At the DFT-LDA level, C<sub>2</sub>PtV<sub>5</sub> (Immm, orthorhombic) shows an electronic density of states near the Fermi level (within about 0.4 eV) of 0.905 states/eV per atom.
According to HSE06 hybrid DFT, a neutral Ga vacancy in MnPd2Ga (P4/mmm) (32-atom cell) has an electronic density of states near the Fermi level (within about 0.4 eV) of 0.261 states/eV per atom, an electron spin polarization in an energy window around E<sub>F</sub> of -16.24 %, a net spin magnetization integrated over the cell of 37.74 μ_B and a maximum local spin moment of 4.447 μ_B.
According to r2SCAN+rVV10, a neutral Cr-site vacancy in CCrMo (P3m1, trigonal) (27-atom cell) has an electronic density of states near the Fermi level (within about 0.4 eV) of 0.639 states/eV per atom.
According to optPBE-vdW, a Hf substitutional on Ti in TiW<sub>6</sub> (R-3m, rhombohedral) (1 in 4) has an electronic density of states near the Fermi level (within about 0.4 eV) of 0.467 states/eV per atom.
According to HSE06 hybrid DFT, LaAg2O4 (C2/c) (remark: doubtful: the run may have ended in a false, metastable or unconverged electronic or spin state) has an electronic density of states near the Fermi level (within about 0.4 eV) of 0.312 states/eV per atom.
At the BLYP level, RuPb2 (I4/mcm) shows an electronic density of states near the Fermi level (within about 0.4 eV) of 1.137 states/eV per atom.
According to DFT (PBEsol), the neutral Y self-interstitial in Chevrel-phase Mo<sub>6</sub>S<sub>8</sub>Y (30-atom cell) (remark: doubtful: the average over energy may be far from the value at the Fermi level itself, and can even change the other way) has an electronic density of states near the Fermi level (within about 0.4 eV) of 0.208 states/eV per atom.
At the HSE06 hybrid DFT level, Zr substituting for Ti in Ti2Nb3Ge3 (P63/mcm) (1 in 8) shows an electronic density of states near the Fermi level (within about 0.4 eV) of 0.667 states/eV per atom.
According to DFT-LDA, a Ge substitutional on Ga (site 2 of 6) in Ga<sub>6</sub>PSb<sub>5</sub> (Pm, monoclinic) (1 in 12) has an electronic density of states near the Fermi level (within about 0.4 eV) of 0.097 states/eV per atom.
According to HSE06 hybrid DFT, a Ti substitutional on Ta (6-fold site) in AlC<sub>3</sub>Ta<sub>4</sub> MAX phase (12.5% Ti) has an electronic density of states near the Fermi level (within about 0.4 eV) of 0.203 states/eV per atom.
At the DFT (PBEsol) level, a neutral Cr-site vacancy in CrMo<sub>2</sub>NPt (P4/mmm, tetragonal) (30-atom cell) shows an electronic density of states near the Fermi level (within about 0.4 eV) of 0.914 states/eV per atom, an electron spin polarization in an energy window around E<sub>F</sub> of -0.90 %, a net spin magnetization integrated over the cell of 2.822 μ_B and a maximum local spin moment of 1.015 μ_B.
According to r2SCAN meta-GGA, a Cl substitutional on Se in Nb<sub>5</sub>Se<sub>4</sub> (I4/m, tetragonal) (1 in 12) has an electronic density of states near the Fermi level (within about 0.4 eV) of 0.525 states/eV per atom.
According to r2SCAN meta-GGA, AgRuSn<sub>4</sub> (Fmmm, orthorhombic) has an electronic density of states near the Fermi level (within about 0.4 eV) of 0.356 states/eV per atom.
At the DFT (PBEsol) level, N<sub>5</sub>Ti<sub>2</sub>VZr<sub>2</sub> (R-3m, rhombohedral) (remark: doubtful: the cell's symmetry or starting geometry may have kept it from a lower structure) shows an electronic density of states near the Fermi level (within about 0.4 eV) of 0.480 states/eV per atom.
At the r2SCAN meta-GGA level, a two-dimensional structure of S<sub>8</sub>Sn<sub>2</sub>TaTi shows an electronic density of states near the Fermi level (within about 0.4 eV) of 0.218 states/eV per atom.
According to HISS, the neutral Ag self-interstitial in Ag<sub>12</sub>AuSn<sub>6</sub> (R-3, rhombohedral) (38-atom cell) has an electronic density of states near the Fermi level (within about 0.4 eV) of 0.225 states/eV per atom.